Computed values

Al (Fm-3m), Mn-N pair (Mn on Al's site and interstitial N), 108-site supercell, 3.43 Å apart, sharing 2 host neighbours, N beside 4 Al
functional: r2SCAN
closest N-Al contact: 1.84 Å

interstitial N at the Σ7 (321)[-111] symmetric tilt grain boundary in CsCl-type RuAl, 1.0 solute atoms per nm²
functional: r2SCAN
min. N-Al interatomic distance, d_min: 1.98 Å
min. N-Ru interatomic distance, d_min: 2.01 Å
Bader charge of the N solute: -1.59 e
additional expansion perpendicular to the boundary plane vs. the clean boundary: 0.06 Å

Au-Al compound AuAl2 (Fm-3m), nitrogen interstitial (N_i), another low site, N next to 3 Al and 1 Au, 1.51 Å from the nearest ideal Al site
functional: r2SCAN
closest N-Al contact: 1.83 Å
closest N-Au contact: 2.19 Å

N interstitial at the Σ5 (310)[001] symmetric tilt GB of CsCl-structured NiAl, 3.86 solute atoms per nm²
functional: r2SCAN
remark: the solute changed the boundary's structure
min. N-Al interatomic distance, d_min: 1.84 Å
min. N-Ni interatomic distance, d_min: 2.00 Å
additional expansion perpendicular to the boundary plane vs. the clean boundary: 0.11 Å

interstitial N at the (211) twin boundary in θ-CuAl2, 1.36 solute atoms per nm²
functional: r2SCAN
remark: may include another fault beside the boundary
min. N-Al interatomic distance, d_min: 1.85 Å
additional expansion perpendicular to the boundary plane vs. the clean boundary: 0.06 Å